Computed values

[HSE06] Ga_i point defect near the interface of a-Al2O3 on a-InGa3Zn2O8, 6.8 Å into the amorphous InGa3Zn2O8 from interface 1, bonded to 4 O at charge +3, bonded to 1 In + 3 O at charge +1 (remark: one site in one model; one charge is only metastable; the glass itself may hold the carrier; not converged with the cell's size; this method missed its lab check): +3/+1 trap level above the valence band edge of amorphous InGa3Zn2O8 = 2.97 eV, conduction band minimum of amorphous InGa3Zn2O8 minus the (+3/+1) charge transition level = -0.11 eV, +3/+1 trap level above the valence band edge of amorphous Al2O3 = 2.75 eV, conduction band minimum of amorphous Al2O3 minus the (+3/+1) charge transition level = 2.69 eV
[HISS] Zn on Hf's site near the interface of amorphous HfO2 on amorphous InGa3Zn2O8, 0.9 Å into the amorphous HfO2 from interface 2, at a site bonded to 6 O (remark: one site in one model; a metastable level in HSE06; includes a wider rearrangement of the stack; involves a charge at which the stack's own anions bond to each other; not converged with the cell's size; the same calculation in HSE06 missed its lab check): +2/+1 trap level above the valence band edge of amorphous InGa3Zn2O8 = 1.66 eV